First-principles data

With vdW-DF-cx, we obtain for LaGe2TaO8 (space group I-4m2) a ΔEf of -2.39 eV atom⁻¹.